With r²SCAN, we obtain for Sc2ZnSn (No. 123) a spin-wave velocity vsw (maximum) of 25 km/s.

Calculations on ScZr2Co2 (P4/mbm) with r²SCAN yield a spin-wave velocity vsw (maximum) of 160 km/s.

With r²SCAN, we obtain for YTa2CrC4 (Cmcm) a spin-wave velocity vsw (maximum) of 89 km/s.

Calculations on MgTi2Pd3 (P4/mmm) with r²SCAN yield a spin-wave velocity vsw (maximum) of 7.1 km/s and a magnon velocity (minimum) of 5.7 km/s.

Calculations on Ti3IrPd2 (No. 123) with r²SCAN yield a spin-wave velocity vsw (maximum) of 12 km/s.

Calculations on Mg3MnO4 (No. 221) with r²SCAN yield a spin-wave velocity vsw (maximum) of 15 km/s.

Calculations on RuIrO4 (No. 109) with r²SCAN yield a spin-wave velocity vsw (maximum) of 160 km/s and a magnon velocity (minimum) of 65 km/s.

Calculations on LaFe2Al9 (No. 191) with r²SCAN (remark: The state that began with all its spins parallel has lost its moments, and lies 15 meV per spin above this order in r2SCAN, which is far less than parallel spins do in the model. So its spins don't follow the model, and none of these values can be relied on) yield a spin-wave velocity vsw (maximum) of 210 km/s.